Calculated properties

Within GGA-PBEsol, copper cobalt chromium oxide (Cu₂CoCrO₄) (space group C2/m) is found to have a bulk elastic modulus of 185 GPa.
MoIr5Al4 (space group P4/mmm) was studied in GGA-PBEsol, where its bulk elastic modulus equals 263 GPa.
Within GGA-PBEsol, the Pd-Cd-Au compound Pd₂Cd₅Au (space group Cmmm) is found to have a bulk elastic modulus of 115 GPa.
FrLiMgTeSe (space group C222₁) was studied in GGA-PBEsol, where its bulk elastic modulus equals 21 GPa.
Within PET-OMAD-S (machine-learned potential), Mg₃NF₃ (space group Pm3̄m) is found to have a bulk elastic modulus of 113 GPa.
Within PET-MAD-S 1.6 (machine-learned potential), the Zr-Au-Al compound ZrAuAl (space group F4̄3m) is found to have a bulk elastic modulus of 126 GPa.
Al₂In₂BiAsSb₂ (space group Fmm2) was studied in GGA-PBEsol, where its bulk elastic modulus equals 49 GPa.
the Ti-Ta-Nb compound TiTa₂Nb₃ (space group P4/mmm) was studied in GGA-PBEsol, where its bulk elastic modulus equals 175 GPa.